First-principles data

HSE06 run on Ga4InPSb4 in I-4 finished: ρ = 5.414 g/cm³, avg. NN distance r_NN = 2.545 angstrom, cell parameter a = 9.593 angstrom, c = 6.078 angstrom, average distance from the Ga site to its 4 nearest neighbors = 2.597 angstrom
r²SCAN run on TiTaO4 in I-4m2 finished: ρ = 6.457 g/cm³, avg. NN distance r_NN = 1.992 angstrom, cell parameter a = 3.911 angstrom, c = 9.846 angstrom, average distance from the Ta site to its 6 nearest neighbors = 1.990 angstrom
r²SCAN run on Au3Cu3In5Pd in P3m1 finished: ρ = 10.28 g/cm³, avg. NN distance r_NN = 2.704 angstrom, cell parameter a = 5.442 angstrom, c = 9.206 angstrom, average distance from the Cu site to its 10 nearest neighbors = 2.702 angstrom
r²SCAN run on Co8Fe4GaSi3 in Pm-3m finished: ρ = 7.957 g/cm³, avg. NN distance r_NN = 2.415 angstrom, cell parameter a = 5.616 angstrom, average distance from the Ga site to its 8 nearest neighbors = 2.466 angstrom
r²SCAN+rVV10 run on AuBiSn in R-3m finished: ρ = 10.32 g/cm³, avg. NN distance r_NN = 2.815 angstrom, cell parameter a = 4.476 angstrom, c = 29.20 angstrom, shortest interatomic distance involving Au = 2.748 angstrom
HSE06 run on AuBiOSe in P4/nmm finished: ρ = 11.03 g/cm³, avg. NN distance r_NN = 2.569 angstrom, cell parameter a = 3.962 angstrom, c = 9.609 angstrom, average distance from the Au site to its 8 nearest neighbors = 2.801 angstrom
r²SCAN run on As2CsHMoO9 in P2_1/c finished: ρ = 3.761 g/cm³, avg. NN distance r_NN = 1.680 angstrom, cell parameter a = 6.482 angstrom, b-axis length = 14.74 angstrom, lattice parameter β (conventional cell) = 100.1 °
r²SCAN run on RuSi in P6_3/mmc finished: ρ = 7.581 g/cm³, avg. NN distance r_NN = 2.423 angstrom, cell parameter a = 3.323 angstrom, c = 5.918 angstrom, shortest interatomic distance involving Ru = 2.423 angstrom; vs expt.: RuSi (cubic, T^4, P213): density 8.3 g/cm³
PBEsol run on Ag3VSe4 in Imm2 finished: ρ = 5.896 g/cm³, avg. NN distance r_NN = 2.447 angstrom, cell parameter a = 7.579 angstrom, b-axis length = 8.747 angstrom, c = 11.73 angstrom
PBEsol run on HfN2Ti3 in Imma finished: ρ = 7.557 g/cm³, avg. NN distance r_NN = 2.085 angstrom, cell parameter a = 6.125 angstrom, b-axis length = 6.946 angstrom, c = 7.233 angstrom, average distance from the Hf site to its 3 nearest neighbors = 2.164 angstrom
HSE06 run on AlGaNa2Te4 in Pc finished: ρ = 3.974 g/cm³, avg. NN distance r_NN = 2.741 angstrom, cell parameter a = 7.376 angstrom, b-axis length = 10.06 angstrom, c = 7.374 angstrom, lattice parameter β (conventional cell) = 94.19 °
HSE06 run on BiGa4P3 in I-42m finished: ρ = 5.310 g/cm³, avg. NN distance r_NN = 2.412 angstrom, cell parameter a = 5.670 angstrom, c = 11.30 angstrom, average distance from the Bi site to its 4 nearest neighbors = 2.647 angstrom